Computed values

We ran HSE on cubic CdHe2HfF6 [Fm-3m, no. 225] and found that its calculated energy band gap is 8.52 eV.
When rhombohedral WTe3Se8 [R-3m, no. 166] (4 GPa) is calculated with HISS, the calculated energy band gap is 0.00 eV.
We ran DD-RSH-CAM on orthorhombic MgCd4SSe4 [Imm2, no. 44] and found that its calculated energy band gap is 2.33 eV.
When rhombohedral SrThBr6 [R-3, no. 148] (+2% biaxial strain parallel to (0001)) is calculated with r²SCAN, the calculated energy band gap is 4.39 eV.
When Ti2NbPd [Cmmm] is calculated with optB88-vdW, the calculated energy band gap is 0.00 eV.
When monoclinic YScIn2N4 [C2/m, no. 12] (+2.4% biaxial strain parallel to (001)) is calculated with GGA-PBEsol, the calculated energy band gap is 1.59 eV.
We ran r²SCAN+D3(BJ) on tetragonal PbCl4 [I-42m, no. 121] (6 GPa) and found that its calculated energy band gap is 1.41 eV.
We ran HSE12s on cubic HfNbV4 [F-43m, no. 216] and found that its calculated energy band gap is 0.00 eV.
When ZrSe2I2 [C2/m] (+2% biaxial strain in the (001) plane) is calculated with HSE06+D3(BJ), the calculated energy band gap is 1.76 eV.
When trigonal InSiTe3 [P-31m, no. 162] (-2.4% strain along the [1-100] axis, no transverse cell relaxation) is calculated with optB88-vdW, the calculated energy band gap is 0.36 eV.
We ran r²SCAN+D3(BJ)-ATM+SOC on Sc6Bi2SbS3 [C2/m] (+0.8% uniaxial strain along [010]) and found that its calculated energy band gap is 0.00 eV.
When cubic MgHf3N4 [Pm-3m, no. 221] ([001]–[110] shear strain: +2.4%) is calculated with HSE, the calculated energy band gap is 0.00 eV.
We ran DD-r²SCANH on orthorhombic ZnAlPO [Pca2_1, no. 29] and found that its calculated energy band gap is 2.65 eV.
We ran r²SCAN+rVV10 on monoclinic MgGeSbAsO8 [Cm, no. 8] and found that its calculated energy band gap is 2.00 eV.
When orthorhombic ordered Hg0.5Zn0.5Se [Pmn2_1, no. 31] is calculated with HISS, the calculated energy band gap is 1.21 eV.
When rhombohedral SnGeSe3 [R-3, no. 148] is calculated with LDA, the calculated energy band gap is 0.00 eV.